Compound & Symmetry & System & Theory & Remark & Result \\
\hline
IrRhCo8 & P2/m & 1 + 1 superlattice & PET-OMat-S (machine-learned potential) & - & G$_{Hill}$ 91.98 GPa; Hill-averaged Young's modulus 232.4 GPa; ν$_{VRH}$ 0.264; polycrystalline P-wave velocity 5.129 km s⁻¹; polycrystalline transverse sound velocity 2.907 km s⁻¹; Debye temperature (elastic) 424.0 K \\
Mg5Cd5Y2 & Pmmm & 1 + 1 superlattice & HSE06 & doubtful: it includes the strain energy of another functional's geometry & E$_f$ -0.18 eV per atom \\
Cr1 Pt1 & P4/mmm, no. 123 & - & PBEsol+DMFT & - & largest persistent d-electron local moment in the paramagnet 1.566 μ_B; largest instantaneous d-shell moment m$_{inst}$ 2.574 μ_B; effective mass enhancement 2.865 \\
Co2PtNi3 & Amm2 & - & LDA & - & density of states N(E) averaged over approximately E$_F$ ± 0.4 eV 1.261 states/eV per atom; spin polarization near E$_F$ -61.24 %; maximum spin magnetic moment on a single atom 1.711 μ_B \\
SnHgSe2 & - & sheet & LDA & doubtful & electron affinity 4.41 eV \\
LiIn2AsS2 & I-4m2 & - & TPSSh & - & energy at which optical absorption first reaches 10 per micrometre 2.699 eV; optical reflectivity at a wavelength of 589 nm 22.80 %; RI at 589 nm 2.810; extinction coefficient κ (λ = 589 nm) 0.208; RI at 193 nm 2.121; extinction coefficient κ (λ = 193 nm) 2.299 \\
As1 Cs2 P1 Zn2 & P$\bar{3}$m1, no. 164 & superlattice with 2/2 periodicity & PET-OMAD-S (machine-learned potential) & - & bulk modulus B 33 GPa \\
Ga1 Hf2 In1 Ta2 & P2/c, no. 13 & superlattice with 2/2 periodicity & PBEsol & - & density of states N(E) averaged over approximately E$_F$ ± 0.4 eV 0.701 states/eV per atom \\
Co2 Mo1 Nb2 Ti2 W1 & Pma2, no. 28 & superlattice with 2/2 periodicity & PET-OMat-S (machine-learned potential) & - & bulk modulus B 180 GPa \\
Co3 Ti1 & I4/mmm, no. 139 & - & PBEsol & doubtful & density of states N(E) averaged over approximately E$_F$ ± 0.4 eV 1.364 states/eV per atom; spin polarization near E$_F$ -7.23 %; maximum spin magnetic moment on a single atom 0.445 μ_B \\
Ag4 S1 Se4 Si2 Te1 & Cm, no. 8 & superlattice with 1/1 periodicity & LAK & - & hole effective mass (harmonic mean over directions) 0.773 m0; median optical transition energy 5.129 eV \\
Sc2Se3 & - & sheet, two layers, parallel, Se over Se & rev-vdW-DF2 & - & calculated direct band gap 1.786 eV \\
Cd1 Nb2 Zr1 & P4$_2$/mmc, no. 131 & - & r2SCAN+D3(BJ)-ATM & - & E$_f$ 0.11 eV per atom \\
Cr2 Rh5 Ru5 & Pmma, no. 51 & superlattice with 2/2 periodicity & SevenNet-0 (machine-learned potential) & doubtful: it relaxed to a cell whose proportions differ from the given one's by over 8% & G$_{Hill}$ 44.57 GPa; Hill-averaged Young's modulus 122.3 GPa; ν$_{VRH}$ 0.372; polycrystalline P-wave velocity 4.429 km s⁻¹; polycrystalline transverse sound velocity 1.999 km s⁻¹; Debye temperature (elastic) 278.8 K \\
TaMn2B & Cmcm & - & LDA & doubtful: it includes the strain energy of another functional's geometry & E$_f$ -0.50 eV per atom \\
chalcopyrite CuBSe$_2$ & - & - & r2SCAN & - & energy at which optical absorption first reaches 10 per micrometre 2.712 eV; optical reflectivity at a wavelength of 589 nm 29.87 %; RI at 589 nm 3.410; extinction coefficient κ (λ = 589 nm) 0.002; RI at 193 nm 2.717; extinction coefficient κ (λ = 193 nm) 1.726 \\